| Crystal | Symmetry | Functional | E_f [eV per atom] |
|---|---|---|---|
| Ti2TaN3 | P31m | HSE06 | -1.15 |